DFT results

1. Hf1 Si2 V1 (Cmmm): PET-OMat-S (machine-learned potential) V/N 15.4 Å3/atom
2. ordered InP0.5As0.5 (P-4m2): PET-MAD-S 1.6+D3(BJ) (machine-learned potential) V/N 26.7 Å3/atom
3. Ca1 Mg2 N2 (P-3m1): PBEsol V/N 13.0 Å3/atom
4. Mo3SiO4 (Imm2): PBEsol V/N 10.9 Å3/atom